crystal & symmetry & method & nearest neighbours (Ti–O) [Å] \\
\hline
Magnéli phase Ti₆O₁₁ & P1̄ & r2SCAN+U & 1.80 \\